compound & symmetry & system & method & remark & E_surf [J m⁻²] \\
\hline
orthorhombic WSiGe(010) surface & Pmmn & 12.1 Å thick layer & PBEsol & doubtful: it includes the strain energy of another functional's geometry & 2.23 \\
tetragonal Sn5Li2(100) surface & P4/mbm & 10.2 Å thick layer & RPBE & doubtful: it includes the strain energy of another functional's geometry & 0.38 \\
trigonal Zr2HfN3(10-10) surface & P-3m1 & 5.5 Å thick layer & PBE & doubtful: it includes the strain energy of another functional's geometry & 2.58 \\
orthorhombic Al2Ti(100) surface & Cmmm & 7.8 Å thick layer & r²SCAN+D3(BJ)-ATM & - & 2.10 \\
monoclinic GeSi2N4(010) surface & P2_1/m & 4.5 Å thick layer & PET-MAD-S 1.6 (machine-learned potential) & - & 2.84 \\
trigonal MoTiN2(10-10) surface & P-3m1 & 4.9 Å thick layer & LDA & doubtful: it includes the strain energy of another functional's geometry & 2.41 \\
orthorhombic AlGa2As3(010) surface & Imm2 & 12.1 Å thick layer & LDA & doubtful: it includes the strain energy of another functional's geometry & 0.80 \\
orthorhombic VMnO4(100) surface & Pmn2_1 & 7.2 Å thick layer & MACE-MPA-0 (machine-learned potential) & - & 0.69 \\